Calculated properties

Task: estimate the HISS result for an interfacial N dangling bond backed by two Si and one Al, with H added, in Si3N4 on the polar faces of Al0.25Ga0.75N (d = 1.1 Å into a-Si3N4 from the metal-polar (0001) Al0.25Ga0.75N interface (#1)) (remark: one site in one model; a lower structure may be missing; not checked against measurements).
Answer: binding energy (positive if bound) relative to a free H atom (Fermi level at mid-gap of Al0.25Ga0.75N) 3.80 eV and binding energy (positive if bound) relative to a free H atom (Fermi level at the CBM of Al0.25Ga0.75N) 1.50 eV

Task: estimate the HISS result for an N dangling bond (backed by two Si) with added H near the interface of Si3N4 on Si(001) (0.6 Å into the Si from interface 1) (remark: one site in one model; a lower structure may be missing; the same calculation in HSE06 missed its lab check).
Answer: binding energy (positive if bound) relative to a free H atom (charge 0 before and after) 4.30 eV, binding energy (positive if bound) relative to a free H atom (Fermi level at the VBM of Si) 4.30 eV, binding energy (positive if bound) relative to a free H atom (Fermi level at mid-gap of Si) 3.98 eV and binding energy (positive if bound) relative to a free H atom (Fermi level at the CBM of Si) 3.27 eV

Task: estimate the r²SCAN result for Zn on Ga's site with added H near the interface of Al2O3 on cation-terminated In0.5Ga0.5As(001) (3.4 Å below interface 1 on the In0.5Ga0.5As side, top Al2O3/cation-terminated In0.5Ga0.5As(001) interface) (remark: one site in one model; not checked against measurements).
Answer: binding energy (positive if bound) relative to a free H atom (Fermi level at the VBM of In0.5Ga0.5As) 2.22 eV, binding energy (positive if bound) relative to a free H atom (Fermi level at mid-gap of In0.5Ga0.5As) 2.12 eV and binding energy (positive if bound) relative to a free H atom (Fermi level at the CBM of In0.5Ga0.5As) 2.03 eV

Q: What does r²SCAN give for Sn on Ga's site with added H near the interface of amorphous SiO2 on β-Ga2O3(-201) (2.6 Å into β-Ga2O3 from interface 1) (remark: one site in one model; its depth differs with its charge; not checked against measurements)?
A: The binding energy (positive if bound) relative to a free H atom (charge +1 before and after) is 1.41 eV.

Task: estimate the HSE06 result for a near-interface V_O–H complex for SiO2 on polar-face 4H-SiC (3.1 Å deep in amorphous SiO2 measured from interface 1, SiO2 on the (0001) Si face of 4H-SiC) (remark: one site in one model; its rebonding leaves an atom further out short of a bond; not checked against measurements).
Answer: binding energy (positive if bound) relative to a free H atom (Fermi level at the CBM of 4H-SiC) 1.73 eV

Task: estimate the HISS result for the nitrogen vacancy with an added hydrogen atom near the interface of Si3N4 deposited on the polar faces of GaN (N-face GaN(000-1)/Si3N4, interface no. 2, 6.0 Å on the GaN side) (remark: one site in one model; the passivant doesn't stay bonded at the defect; not checked against measurements).
Answer: binding energy (positive if bound) relative to a free H atom (charge +2 before and after) 3.44 eV, binding energy (positive if bound) relative to a free H atom (Fermi level at the VBM of GaN) 2.71 eV and binding energy (positive if bound) relative to a free H atom (Fermi level at mid-gap of GaN) 2.11 eV

Q: What does HISS give for an O vacancy plus H close to the interface between monoclinic-phase HfO2(001) and amorphous SiO2 (z = 0.5 Å into m-HfO2, with z = 0 at interface 2) (remark: one site in one model; includes a wider rearrangement of the stack; not checked against measurements)?
A: The binding energy (positive if bound) relative to a free H atom (charge +1 before and after) is 3.50 eV and the binding energy (positive if bound) relative to a free H atom (Fermi level at mid-gap of monoclinic HfO2) is 2.97 eV.

Task: estimate the r²SCAN result for V_Ga + H near the Al2SiO5/GaN(0001) interface (Ga-face GaN(0001)/Al2SiO5, interface no. 1, 3.5 Å on the GaN side) (remark: one site in one model; the defect moves or rebonds away from this site; includes a wider rearrangement of the stack; an unsure charge correction; not checked against measurements).
Answer: binding energy (positive if bound) relative to a free H atom (charge +4 before and after) 3.87 eV, binding energy (positive if bound) relative to a free H atom (charge +3 before and after) 4.00 eV and binding energy (positive if bound) relative to a free H atom (Fermi level at the VBM of GaN) 3.87 eV